copper gallium iodide CuGaI₄ (space group I4̄) by WC → calculated direct band gap 1.698 eV